Simulation summary

1. (101)-oriented α-cristobalite SiO₂ with a single-silanol surface concentration of 4.9 × 10¹⁴ cm⁻², O atom (in C6H14O3V; bonded to C and V; one of 2 alike) of the adsorbed product of the step O-H* + VO(OiPr)3 → O-VO(OiPr)2* + iPrOH, coverage 0.61 per nm²: PBEsol ΔSCF on r2SCAN+rVV10 geometries (remark: not checked against measurements; the product may have lower forms) core-level O 1s binding-energy shift (relative to O bonded to C and V in gaseous VO(OiPr)3) 0.52 eV
2. TaH⁺ → H⁺ + Ta (gas phase): ωB97M-V//ωB97X-D3(BJ) (remark: not checked against measurements; includes a large, rough spin-orbit shift; an atom's spin-orbit lowering may be too small) ΔE of dissociation at 0 K 8.45 eV
3. hydroxylated α-Al2O3(0001), with 15.3 bridging OH per nm², band of the Al-O stretch of OH bonded to two Al (mixed with the motion of the slab's own bonds; one mode per cell) at the reacting site before the step O-HfCl3* + H2O → O-HfCl2(OH)* + HCl (earlier: HfCl4 binds at O-H and loses Cl as HCl), 1.4 nm² cell: rev-vdW-DF2 (remark: not checked against measurements; less sure, as it couples to atoms that were held) per-cell infrared absorption intensity for light polarized normal to the surface 4.9 km/mol
4. bare monoclinic ZrO2(-111), ordered monolayer of the carboxylic acid C9H18O2 (R-COOH → RCOO* + H*, R = octyl, H* on a surface anion): rev-vdW-DF2 (remark: not checked against measurements; a small difference, which magnifies errors) ΔE per added molecule (2.25 → 4.51 molecules/nm², ΔE < 0 favorable) -2.0 eV
5. Mg and Hf co-doped wurtzite Al₀.₆₇Sc₀.₃₃N (4.17% and 4.17% of cation sites, respectively), stress-free, one quasi-random Al28Sc16Hf2Mg2N48 cell, single domain: r2SCAN+rVV10 (remark: not checked against measurements) e33 2.72 C m⁻², e31 -0.75 C m⁻², e15 -0.23 C m⁻², effective piezoelectric stress coefficient e31,f of a clamped film -2.72 C m⁻²
6. undercoordinated Si atom with three O neighbours near the interface in model 3 of SiO₂ on Si(001), 3.6 Å into the amorphous SiO2 from interface 2, total charge 0, reaction: Si• + HF → Si-F + H: r2SCAN + transition-state theory with a kT/h prefactor (remark: one path at one site in one model; the released atom ends up bonded, not free; not checked against measurements) order of magnitude, log10(k/s⁻¹), of the forward rate with zero-point vibrational energy correction at 125 °C 2.4, order of magnitude, log10(k/s⁻¹), of the forward rate with zero-point vibrational energy correction at 400 °C 6.9
7. interstitial H atom in the vicinity of the a-Al₂O₃/a-In₃GaZn₂O₈ interface, 3.3 Å into the amorphous In3GaZn2O8 from interface 2, bonded to 1 O at charge +1, bonded to 1 In + 1 Zn at charge -1, Fermi level at the VBM of amorphous In3GaZn2O8, against H2 molecules: DFT-r2SCAN (remark: one site in one model; not checked against measurements) formation energy of the defect with charge q = +1 -1.73 eV, formation energy of the defect with charge q = -1 2.06 eV
8. a-InGaZnO (In:Ga:Zn = 3:2:1) with one O atom replaced by Cl, charge -1, as a chloride ion, with two electrons trapped near it, with Cl bonded to Zn at 2.25 Å, Ga at 2.35 Å, In at 2.68 Å: DFT-r2SCAN (remark: a learned potential made the glass) highest local vibrational mode frequency of the defect (harmonic, frozen host) 288 cm-1, net atomic charge of that Cl from Bader analysis -0.64 e
9. H interstitial in amorphous In-Sn-Zn-O (In:Sn:Zn = 3:1:2), charge -1, as a hydroxyl whose O is bonded to Sn at 2.13 Å, In at 2.17 Å, with the next O 1.71 Å from H: DFT-r2SCAN (remark: a learned potential made the glass; this method's wavenumbers just missed their lab check) O-H stretching vibration wavenumber without anharmonic correction 3120 cm-1, O–H bond distance 0.995 Å, Bader net charge on hydrogen 0.62 e
10. Mn at the Σ9 (114)[11̄0] symmetric tilt grain boundary in fcc Cu, substituting for Cu, 3.69 solute atoms per nm²: DFT-r2SCAN (remark: a lower structure may exist) nearest-neighbor Mn-Mn distance (shortest) 2.53 Å, nearest-neighbor Mn-Cu distance (shortest) 2.64 Å, Bader charge qB of the Mn impurity 0.57 e, increase in normal expansion over the pure, solute-free grain boundary 0.09 Å, moment on the Mn solute atom 3.93 μB
11. the 180° domain wall on (31-40) in wurtzite BN, an IDB* with a kink every 3½ cells, whose step moves those kinks, at -2% biaxial strain across the polar axis: r2SCAN+rVV10 (remark: this method missed its lab check) expansion normal to the domain wall 2 pm
12. unsupported 8-cation-layer HfO₂ (011) slab cleaved from the centrosymmetric orthorhombic Pbcn phase, indexed on a 4.9 × 5.7 × 5.2 Å cell, bare: r2SCAN+rVV10 (remark: not checked against measurements; the k-mesh can miss a band edge) IP (average of both sides) 7.46 eV, electron affinity χ (two-surface average) 2.70 eV, calculated energy band gap (counting any surface states) 4.77 eV